DFT results

With PBEsol ΔSCF on r2SCAN+rVV10 geometries, we obtain for a surface In atom (bonded to 3 P, and to O of the adsorbate; 0.5 Å below the adsorbate-free surface's top heavy atom) beside intact adsorbed RuO4 on bare InP(110) (coverage 0.68 per nm²) (remark: its lab check passed, but had no case like this; partly dissociated, with a bond stretched by over 18%; at best metastable, as a reacted form is lower) an EB(In 3d5/2) − EB(substrate In 3d5/2) of 0.17 eV.